Calculated properties

* rocksalt gallium telluride: DFT-LDA theoretical electronic band gap 0.00 eV; vs experimental value: GaTe (layered, C2/m): band gap = 1.8 eV (0 K)
* Hf₃CN₂ (space group No. 189), in the unit cell of Nb₃CN₂: HSE06 hybrid DFT theoretical electronic band gap 0.00 eV
* ordered Hf₀.₅Zr₀.₅Mn₂ (space group No. 216): AM05 theoretical electronic band gap 0.00 eV
* LaTiTaO6 (space group P-31c), -0.5% biaxial strain in the (0001) plane: DD-PBE0 theoretical electronic band gap 5.71 eV